crystal; space group; case; functional; remark; result
GaInPSb; No. 129; on the lattice of InGaSbAs; PET-MAD-S 1.6 (machine-learned potential); -; lowest zone-centre optic mode frequency (negative when imaginary) 39.09 cm-1
TiMo5Sb2; P-4m2; -; HSE06; -; lowest zone-centre optic mode frequency (negative when imaginary) 117.1 cm-1
BeHgS3Zn; No. 44; -; PET-OMat-S (machine-learned potential); -; lowest zone-centre optic mode frequency (negative when imaginary) 37.46 cm-1
MoO2I2; C2/c; -; r2SCAN+rVV10; -; lowest zone-centre optic mode frequency (negative when imaginary) 40.19 cm-1
Au4Ti; No. 87; +2.4% biaxial strain in the (110) plane, other dimensions held; EAM (force field); -; lowest zone-centre optic mode frequency (negative when imaginary) 60.88 cm-1
Ga2In6Mn; No. 189; -; PBEsol; doubtful: it relaxed to a cell whose proportions differ from the given one's by over 8%; lowest zone-centre optic mode frequency (negative when imaginary) 40.42 cm-1
Tl2ZnF4; I4/mmm; -; PBEsol; -; "lowest zone-centre optic mode frequency (negative when imaginary) 32.96 cm-1; mean clamped-ion dielectric constant 3.663; long-wavelength index of refraction (isotropic average) 1.914; birefringence Δn (ne − no) -0.007"
BaC2MgO6; No. 148; -; MACE-MPA-0+D3(BJ) (machine-learned potential); -; lowest zone-centre optic mode frequency (negative when imaginary) 54.38 cm-1
Ag2BaF8Ti; No. 10; at 8 GPa; PBEsol; -; "lowest zone-centre optic mode frequency (negative when imaginary) 37.94 cm-1; mean clamped-ion dielectric constant 3.369; long-wavelength index of refraction (isotropic average) 1.835"
SnSe2; R-3m; at 3 GPa; vdW-DF3-opt1; -; lowest zone-centre optic mode frequency (negative when imaginary) 105.0 cm-1
MgHf2C; R3m; -; PBEsol; -; "lowest zone-centre optic mode frequency (negative when imaginary) 114.4 cm-1; ab-plane electron-phonon resistivity at room temperature 21.57 μΩ cm; phonon-limited resistivity along the c axis at room temperature 59.51 μΩ cm; electron-phonon coupling constant λ 0.305; 300 K electron mean free path 6.184 nm"
RbNa2Sc3Se6; Cm; -; r²SCAN; -; "lowest zone-centre optic mode frequency (negative when imaginary) 79.61 cm-1; mean clamped-ion dielectric constant 6.031; long-wavelength index of refraction (isotropic average) 2.456"
Ba2SrMg; P4/mmm; -; PBEsol; -; "lowest zone-centre optic mode frequency (negative when imaginary) 57.08 cm-1; ab-plane electron-phonon resistivity at room temperature 52.85 μΩ cm; phonon-limited resistivity along the c axis at room temperature 131.9 μΩ cm; electron-phonon coupling constant λ 0.330; 300 K electron mean free path 4.880 nm"
GeS4Sb2; No. 166; -; LDA; -; lowest zone-centre optic mode frequency (negative when imaginary) 47.26 cm-1
S3SeTi2; No. 164; -; r2SCAN+D3(BJ); -; lowest zone-centre optic mode frequency (negative when imaginary) -56.33 cm-1
CaGa3La2; No. 123; -; MACE-MPA-0 (machine-learned potential); -; lowest zone-centre optic mode frequency (negative when imaginary) 58.75 cm-1
Ga2In2PSb3; No. 156; -1.6% uniaxial strain along [0001]; r²SCAN; -; lowest zone-centre optic mode frequency (negative when imaginary) 27.28 cm-1
AgAlGa4S8; No. 111; -; r²SCAN; -; lowest zone-centre optic mode frequency (negative when imaginary) 47.20 cm-1
CaPt2Zr; No. 123; -; PBEsol; -; "lowest zone-centre optic mode frequency (negative when imaginary) 72.86 cm-1; ab-plane electron-phonon resistivity at room temperature 16.70 μΩ cm; phonon-limited resistivity along the c axis at room temperature 25.02 μΩ cm; electron-phonon coupling constant λ 0.407; 300 K electron mean free path 7.004 nm"
Y2RuNiZn; Imm2; +2% biaxial strain in the (001) plane, other dimensions held; MACE-MPA-0 (machine-learned potential); -; lowest zone-centre optic mode frequency (negative when imaginary) 86.78 cm-1
scandium vanadate (ScVO4); No. 13; -1.6% uniaxial strain along [010]; r²SCAN; -; "lowest zone-centre optic mode frequency (negative when imaginary) 106.6 cm-1; mean clamped-ion dielectric constant 6.068; long-wavelength index of refraction (isotropic average) 2.463"
Mo7Ta; No. 123; -; r²SCAN; -; lowest zone-centre optic mode frequency (negative when imaginary) 135.6 cm-1
In7As2Sb5; R3m; -; PBEsol; -; lowest zone-centre optic mode frequency (negative when imaginary) 20.14 cm-1
Cu2MoPt3; No. 123; -; PBEsol; -; "lowest zone-centre optic mode frequency (negative when imaginary) 65.95 cm-1; ab-plane electron-phonon resistivity at room temperature 10.27 μΩ cm; phonon-limited resistivity along the c axis at room temperature 16.62 μΩ cm; electron-phonon coupling constant λ 0.292; 300 K electron mean free path 9.178 nm"